When Sc4C2Bi in No. 166 is calculated with r²SCAN, the unscreened free-carrier plasma energy ħω_p is 3.35 eV, the minimum unscreened plasma energy over polarizations is 1.13 eV, the lowest plasmon energy is 7.11 eV, the opaque-surface solar absorptance α_sol is 51 %, the daylight transmittance of a 10 nm film is 39 % and the width of the hyperbolic region is 0.00 eV.
When Y3IrPdAgIn3 in No. 174 is calculated with r²SCAN, the unscreened free-carrier plasma energy ħω_p is 3.57 eV, the minimum unscreened plasma energy over polarizations is 2.74 eV, the lowest plasmon energy is 12.51 eV, the LSPR quality factor −ε′/ε″ (λ = 633 nm) is 0.06, the opaque-surface solar absorptance α_sol is 43 % and the daylight transmittance of a 10 nm film is 25 %.